PBEsol predicts that the band of the N-C stretch of CH3 bonded to N (mixed with the N-C stretch of CH2 bonded to C and N; one mode per cell) at the reacting site after the step O-H* + (O)2Hf(NEtMe)2* → (O)3Hf(NEtMe)* + HNEtMe (earlier: Hf(NEtMe)4 binds at O-H and loses NEtMe as HNEtMe, then the grafted group loses NEtMe as HNEtMe to another O-H) on amorphous SiO2 with 4.1 OH per nm² (1.5 nm² cell) (remark: not checked against measurements; one small patch, and a learned potential made the glass; the product may have lower forms) has an out-of-plane IR intensity per cell of 0.8 km/mol.